AlBN2 (P-4m2) by DFT (PBEsol) -> lowest optical phonon frequency at Γ (imaginary shown as negative) 423.3 1/cm, average κL at 300 K 113.8 W m-1 K-1, lattice thermal conductivity perpendicular to the c axis at 300 K 121.0 W m-1 K-1, direction-averaged lattice contribution to the thermal conductivity at 300 K with every element isotopically pure 116.5 W m-1 K-1
hexagonal CrSi2 by SevenNet-0 (machine-learned potential) -> lowest optical phonon frequency at Γ (imaginary shown as negative) 118.9 1/cm
As1 Ga1 (No. 136), (001) biaxial strain, ε = +1.2% by Tersoff (force field) -> lowest optical phonon frequency at Γ (imaginary shown as negative) 30.66 1/cm
Al1 Cu1 Hf1 Ni1 (No. 186) by MACE-MPA-0 (machine-learned potential) -> lowest optical phonon frequency at Γ (imaginary shown as negative) 83.77 1/cm